Computed values

We ran r²SCAN+rVV10 on initially bare Al(110), after adsorbing 8.9 S per nm² (0.90 nm² cell) (remark: a rebuilt layer, which a real surface needn't reach; from a provisional projection) and found that its ⟨ICOHP⟩ of intact Al–Al back bonds, before modification, surface Al sites taking up 3 added S is -2.18 eV and its avg. ICOHP (Al–Al back bonds, intact), after modification, surface Al bound to 3 added S is -1.54 eV.